Calculated properties

Formula  Symmetry  Case  Method  {106} Wulff area fraction [%]
tetragonal Na<sub>6</sub>Zn<sub>3</sub>Si<sub>3</sub>Se<sub>8</sub>S<sub>4</sub>  I-42m, #121  face: (1 0 6)  r2SCAN+rVV10  0.0